Simulation summary

Calculations on Ba$_{3}$AlTe$_{4}$Br (space group I4/mcm) with r2SCAN+rVV10 yield a magnetic moment of 0.00 μB/atom. Calculations on Cu2B2O5 (space group P-1) with DFT-HSE06 yield a magnetic moment of 0.00 μB/atom. Calculations on Sc3Mg8Al (space group P-3m1) with DFT-r2SCAN (remark: the magnetic order is undecided) yield a magnetic moment of 0.13 μB/atom. With r2SCAN+rVV10, we obtain for MgCd2TeSe2 (space group Cmc21) a magnetic moment of 0.00 μB/atom. Calculations on HfMo$_{6}$S$_{14}$Cl$_{12}$ (space group R$\bar{3}$m) with r2SCAN+D4 yield a magnetic moment of 0.00 μB/atom. With DFT-r2SCAN, we obtain for Hf3N4 (space group Pbam) a magnetic moment of 0.00 μB/atom. Calculations on Ag3SiO4 (space group R3c) with DFT-HSE06 yield a magnetic moment of 0.12 μB/atom. With DFT-r2SCAN, we obtain for Ba$_{3}$PN (space group Pnma) a magnetic moment of 0.00 μB/atom. Calculations on Sr3ScIrO6 (space group R-3c) with DFT-r2SCAN yield a magnetic moment of 0.00 μB/atom. Calculations on ThZr$_{2}$O$_{6}$ (space group C2/m) with DFT-HSE06 yield a magnetic moment of 0.00 μB/atom. Calculations on Sb$_{2}$O$_{5}$ (space group Pnma) with DFT-r2SCAN yield a magnetic moment of 0.00 μB/atom. With DFT-r2SCAN, we obtain for Ba$_{2}$BiAlO$_{6}$ (space group P6$_{3}$mc) a magnetic moment of 0.00 μB/atom. With DFT-r2SCAN, we obtain for MgMnSc$_{4}$S$_{8}$ (space group F$\bar{4}$3m) (remark: the magnetic order is undecided) a magnetic moment of 0.36 μB/atom. With DFT-r2SCAN, we obtain for TiFe$_{5}$Al$_{2}$ (space group P4/mmm) a magnetic moment of 1.23 μB/atom. With r2SCAN+U, we obtain for Ba3ScTi2O9 (space group Cmcm) a magnetic moment of 0.00 μB/atom. With DFT-r2SCAN, we obtain for RhInBi (space group Fmmm) a magnetic moment of 0.00 μB/atom. Calculations on In$_{2}$(CN$_{2}$)$_{3}$ (space group P6$_{3}$/mcm) with DFT-r2SCAN yield a magnetic moment of 0.00 μB/atom. With r2SCANh, we obtain for TlCd15Be4S20 (space group P1) a magnetic moment of 0.00 μB/atom. Calculations on Mg6Zn4In3Te14 (space group P-3m1) with rev-vdW-DF2 yield a magnetic moment of 0.00 μB/atom. Calculations on In (space group Cmce) with r2SCAN+rVV10 yield a magnetic moment of 0.00 μB/atom. With DFT-r2SCAN, we obtain for Ba$_{4}$PbMo$_{5}$O$_{10}$F$_{20}$ (space group P1) a magnetic moment of 0.00 μB/atom. With DFT-HSE06, we obtain for LiMn11Ge11O33(CO3) (space group P1) (remark: the magnetic order is undecided) a magnetic moment of 0.07 μB/atom. Calculations on K$_{3}$LiMgNiAs$_{2}$S$_{2}$ (space group P222$_{1}$) with DFT-r2SCAN yield a magnetic moment of 0.00 μB/atom. With DFT-r2SCAN, we obtain for Zn5OF4 (space group I41/amd) a magnetic moment of 0.00 μB/atom. Calculations on Hf3SnN2 (space group P-6m2) with DFT-r2SCAN yield a magnetic moment of 0.00 μB/atom. Calculations on In$_{4}$N$_{3}$ (space group P$\bar{4}$m2) with r2SCAN+rVV10 yield a magnetic moment of 0.00 μB/atom. With DFT-r2SCAN, we obtain for Tl2Te (space group P63/mmc) a magnetic moment of 0.00 μB/atom. With DFT-r2SCAN, we obtain for monoclinic Pm$_{2}$O$_{3}$ (remark: 4f moments left out) a magnetic moment of 0.00 μB/atom. Calculations on LiMg$_{2}$Al$_{2}$PTe$_{4}$ (space group P2$_{1}$) with HSEsol yield a magnetic moment of 0.00 μB/atom. With r2SCAN+rVV10, we obtain for Cs4Sn2Te7 (space group C2) a magnetic moment of 0.00 μB/atom. Calculations on Mg$_{2}$PtAu (space group P4/mmm) with DFT-r2SCAN yield a magnetic moment of 0.00 μB/atom. With DFT-r2SCAN, we obtain for Na$_{2}$La$_{2}$V$_{2}$SiO$_{10}$ (space group I4/mmm) a magnetic moment of 0.00 μB/atom.